AlGa<sub>3</sub>As<sub>2</sub>Sb<sub>2</sub> (P3m1, #156), (11-20) slab, 10.5 Å slab / PBE+D3 / IP: 4.72 eV
2H-SnS<sub>2</sub> (P-3m1, #164), two-dimensional (2D) nanosheet, 3-layer / LDA / IP: 6.74 eV; vs expt.: SnS2 (P-3m1): ionisation energy = 6.54 eV
In2GaAs3 (P3m1), (11-20) surface, 4.3 Å film / PBE / IP: 5.17 eV
PbO, two-dimensional (2D) nanosheet / HSE06@PBE / IP: 5.70 eV
Mo3Se2S4, neutral S-on-Se antisite in a sheet, 36-atom cell / vdW-DF2 (remark: doubtful) / IP: 5.92 eV
KH2N (P42/ncm), (100) surface, 12.4 Å film / r2SCAN / IP: 3.63 eV
Al<sub>3</sub>P<sub>2</sub>As (P3m1, #156), (11-20) slab, 9.8 Å slab / PBE+D3(BJ) / IP: 5.52 eV
KNaCl<sub>2</sub> (R-3m, #166), (11-20) slab, 4.3 Å slab / revPBE / IP: 6.04 eV
AlGa<sub>2</sub>As<sub>2</sub>Sb (P3m1, #156), (11-20) slab, 8.3 Å slab / PBE+D3(BJ) / IP: 4.90 eV
Ga3P2As (P3m1), (11-20) surface, 3.9 Å film / HSE06@PBE / IP: 5.90 eV
wurtzite AlN, (10-10) slab, 10.8 Å slab / PBE0@PBE / IP: 6.94 eV; vs expt.: AlN (P63mc): ionisation energy = 9.5 eV (air-exposed epitaxial film, unchanged after sputter and anneal, synchrotron ARUPS)
BiAs (R3m), (11-20) surface, 16.7 Å film / PBE (remark: doubtful: the k-points may have missed a band edge, or a crossing of bands) / IP: 4.58 eV
SnZr<sub>2</sub>HfSe<sub>8</sub> (C2/m, #12), two-dimensional (2D) nanosheet, 1 monolayer / LDA / IP: 5.87 eV
α-quartz SiO2 (P3121), (0001) surface, 5.5 Å film / HSE06@PBE / IP: 9.65 eV; vs expt.: SiO2 (amorphous): ionisation energy = 9.4 eV
MoWO<sub>6</sub> (Pm, #6), two-dimensional (2D) nanosheet, 2-layer / PBE0@PBE (remark: doubtful) / IP: 10.35 eV
Na<sub>2</sub>ClF (P4/mmm, #123), (110) slab, 13.3 Å slab / HSE06 / IP: 8.06 eV
Zn2PI, sheet / PBE (remark: doubtful) / IP: 4.06 eV
Ga2AlAs3 (P3m1), (11-20) surface, 4.1 Å film / HSE06@PBE / IP: 5.76 eV
SnSiO<sub>4</sub>, film with its surfaces parallel to the (100) planes, thickness ≈ 9 Å, indices referred to the ordered cell / WC / IP: 7.25 eV
Cd<sub>4</sub>As<sub>2</sub>S (P3m1, #156), (11-20) slab, 8.9 Å slab / r2SCAN / IP: 5.28 eV
Bi<sub>2</sub>AlGa (P3m1, #156), (11-20) slab, 6.7 Å slab / optB88-vdW / IP: 4.63 eV
In<sub>3</sub>P<sub>2</sub>Sb (I-4m2, #119), (100) slab, 4.4 Å slab / r²SCAN+D3(BJ) / IP: 4.93 eV
SnPbSSe (R3m, #160), (11-20) slab, 8.5 Å slab / r²SCAN+rVV10 / IP: 4.59 eV
KNaH2 (P4/mmm), (110) surface, 15.4 Å film / optB88-vdW / IP: 3.79 eV